First-principles data

Task: estimate the DFT-LDA result for CoPtPdNi [Pmmm].
Answer: net magnetic moment μ 0.8 μB/atom

Task: estimate the PBE+D3(BJ) result for silver indium sulfide [P3m1, No. 156] (on the lattice of AgInSe2) (remark: doubtful).
Answer: ⟨vF⟩ 2.237 10⁵ m/s

Q: What does PET-MAD-S 1.6 (machine-learned potential) give for TaNbVN3 [P-6] (-1.5% biaxial strain in the (0001) plane)?
A: The mean atomic volume is 10 Å^3/atom.

Q: What does DFT (PBEsol) give for Mo3TlTe3 [P63/m, No. 176] (-1.5% biaxial strain in the (10-10) plane)?
A: The strain energy per atom is 4.929 meV/atom and the mean biaxial stress (tension positive) is -2.077 GPa.

Task: estimate the MACE-MPA-0 (machine-learned potential) result for Pt2AuAg [P2/m, No. 10].
Answer: ΔHf 0.0 eV atom⁻¹

Task: estimate the PET-OMAD-S (machine-learned potential) result for orthorhombic tridymite (silica) [C2221, No. 20] (-1.5% uniaxial strain along [010]).
Answer: strain energy per atom 0.633 meV/atom and stress along the uniaxial loading direction (positive for tension) -0.897 GPa

Task: estimate the LAK result for ScPb2NbO6 [Amm2, No. 38].
Answer: ΔHf -2.6 eV atom⁻¹

Task: estimate the DFT (PBE) result for TiMnSn [P321, No. 150].
Answer: ΔHf -0.1 eV atom⁻¹

Q: What does BLYP give for FePtNi [Imm2, No. 44] (on the lattice of FeCoNi)?
A: The electronic density of states near the Fermi level (within about 0.2 eV) is 0.863 states/eV per atom, the ⟨vF⟩ is 3.475 10⁵ m/s, the spin polarisation near the Fermi level is -30.55 % and the largest atomic spin magnetic moment is 2.663 μ_B.

Q: What does vdW-DF-C09 give for CoNiCu2 [P4mm, No. 99]?
A: The electronic density of states near the Fermi level (within about 0.2 eV) is 0.721 states/eV per atom, the spin polarisation near the Fermi level is -52.67 % and the largest atomic spin magnetic moment is 1.518 μ_B.

Task: estimate the MACE-MPA-0 (machine-learned potential) result for Zr2Ir3Pt3B2 [P4mm, No. 99] (remark: doubtful: it relaxed to a cell whose proportions differ from the given one's by over 8%).
Answer: mean atomic volume 15 Å^3/atom

Task: estimate the DFT (PBE) result for Nb3Mo3CoAg [R3, No. 146] (-0.75% biaxial strain in the (0001) plane).
Answer: relative change in the (0001) interplanar spacing 0.935 %

Task: estimate the GFN1-xTB (tight binding) result for WMoS4 [P-3m1] (+0.5% biaxial strain in the (0001) plane).
Answer: strain energy per atom 0.573 meV/atom and mean biaxial stress (tension positive) 1.047 GPa

Task: estimate the DFT (PBEsol) result for B3 zinc oxide.
Answer: K0 146 GPa
As measured, ZnO (wurtzite, P63mc) has a bulk modulus of 142.4 GPa.

Task: estimate the r2SCAN+D3(BJ) result for Cs2CuF6 [Fm-3m, No. 225] (-3% uniaxial strain along [111]).
Answer: net magnetic moment μ 0.1 μB/atom

Task: estimate the DFT (PBEsol) result for AlB2-type BaGa2 [P6/mmm, No. 191].
Answer: electronic density of states near the Fermi level (within about 0.2 eV) 0.685 states/eV per atom, ⟨vF⟩ 3.220 10⁵ m/s, Voigt–Reuss–Hill shear modulus 27.53 GPa, Young's modulus (Voigt–Reuss–Hill average) 67.63 GPa, ν (Hill average) 0.228 and polycrystalline longitudinal sound velocity 3.775 km/s

Q: What does PET-OMat-S (machine-learned potential) give for Ag5NiSn2 [Pmmn, No. 59] (+0.8% biaxial strain in the (100) plane)?
A: The mean atomic volume is 18 Å^3/atom.

Q: What does PET-OMat-S (machine-learned potential) give for ZrWMoC2 [R3m, No. 160]?
A: The frequency of the lowest Γ-point optical mode (negative values denote imaginary frequencies) is 108.4 1/cm.

Q: What does SCAN give for In2SiF6 [Fm-3m, No. 225]?
A: The electron effective mass is 0.54 m₀.

Q: What does DFT (PBEsol) give for hafnium nitride [P63/mmc, No. 194] (+1.5% biaxial strain in the (0001) plane) (remark: doubtful: the k-mesh, or the interpolation on it, may be too coarse)?
A: The electronic density of states near the Fermi level (within about 0.2 eV) is 0.249 states/eV per atom and the ⟨vF⟩ is 5.173 10⁵ m/s.

Q: What does HSE06 hybrid DFT give for strontium oxide [P4/nmm, No. 129]?
A: The calculated direct band gap is 4.784 eV.
In the lab, SrO (NaCl type, Fm-3m) shows a smallest direct gap of 5.79 eV (single crystal, 2 K, direct gap at X point).

Task: estimate the DFT (PBEsol) result for TiWO5 [I4mm, No. 107] (remark: doubtful).
Answer: electron effective mass 0.36 m₀

Task: estimate the DFT (PBE) result for a 2D sheet of copper(II) fluoride (+1.2% biaxial strain in its plane).
Answer: ionization potential (IP) 7.6 eV

Q: What does DFT (PBEsol) give for half-Heusler ScPdSb (+2.25% biaxial strain in the (110) plane) (remark: without LO-TO splitting)?
A: The highest optical phonon frequency at Γ is 214 1/cm.

Q: What does DFT (PBE) give for Ge9Sn [R3m] (remark: doubtful: it includes the strain energy of another functional's geometry)?
A: The ΔHf is 0.0 eV atom⁻¹.

Task: estimate the HSE06 hybrid DFT result for ordered Cd0.5Hg0.5S [Pmn21, No. 31] (on the lattice of CdHgSe2).
Answer: calculated bandgap energy 0.9 eV

Task: estimate the GFN1-xTB (tight binding) result for ordered AlP0.25As0.75 [R3m, No. 160] (remark: without LO-TO splitting).
Answer: highest optical phonon frequency at Γ 414 1/cm

Task: estimate the GFN1-xTB (tight binding) result for GeSi5 [P3m1] (at 2 GPa) (remark: without LO-TO splitting).
Answer: highest optical phonon frequency at Γ 460 1/cm

Task: estimate the SCAN result for a 2D sheet of MnBi2Te4 (+3% biaxial strain in its plane).
Answer: calculated bandgap energy 0.6 eV

Task: estimate the DFT (PBEsol) result for CrMo3N2 [C2/m, No. 12].
Answer: electronic density of states near the Fermi level (within about 0.4 eV) 0.658 states/eV per atom

Q: What does DFT-LDA give for HgMnSeTe [R-3m, No. 166]?
A: The ΔHf is -0.1 eV atom⁻¹.

Q: What does DFT (PBE) give for In2SbAs [P-4m2]?
A: The lattice parameter a is 4.542 angstrom, the c lattice constant is 12.79 angstrom, the ρ is 5.368 g/cm3, the mean NN distance is 2.762 angstrom, the shortest Sb–neighbor distance in the first coordination shell is 2.841 angstrom and the longest Sb–X distance (X = first-shell neighbor) is 2.844 angstrom.